{"compound": "amorphous Al2O3 surface bearing 7.2 OH groups per nm²", "system": "reaction O-H* + BCl3 → O-BCl2* + HCl, lateral cell area: 1.11 nm²", "method": "ωB97M-V//r2SCAN+rVV10", "remark": "not checked against measurements; one patch of a glass that a learned potential made; the slab has a lower form", "ΔEr for non-interacting reactants going to non-interacting products, with the surface annealed [eV]": -1.33}
{"compound": "Mo", "space_group": "Im-3m, #229", "system": "Au on Mo's site at the 1/2⟨111⟩ screw dislocation, dislocation with b = 1/2⟨111⟩ lying along ⟨111⟩, defect–image distance 8.1 Å along the line", "method": "DFT (PBEsol)", "Au nearest-neighbour distance in bulk [Å]": 2.77, "Löwdin charge of Au in the bulk [e]": 0.58}
{"compound": "gas-phase dissociative ionization e⁻ + Mo(O)EtCl → Mo(O)Et + Cl⁺ + 2 e⁻", "method": "r2SCAN-D4//ωB97X-D3(BJ)", "remark": "not checked against measurements; a ground state's spin is unsure", "thermochemical threshold at 0 K [eV]": 17.59}
{"compound": "gaseous SiF2(OMe)", "system": "name: difluoro(methoxo)silicon", "method": "binary-encounter-Bethe (BEB) theory on Hartree-Fock orbitals with an ωB97M-V threshold", "remark": "not checked against measurements", "total electron-impact ionization cross section at 70 eV [Å²]": 7.79, "total electron-impact ionization cross section at 100 eV [Å²]": 8.09, "total electron-impact ionization cross section at 200 eV [Å²]": 7.06, "total electron-impact ionization cross section at 500 eV [Å²]": 4.47, "total electron-impact ionization cross section at 1000 eV [Å²]": 2.80}